Q: What does OFR2 give for WPt5 (space group P-62m) (+1% [1-100] uniaxial strain)?
A: The mean atomic volume is 15.2 Å³ per atom.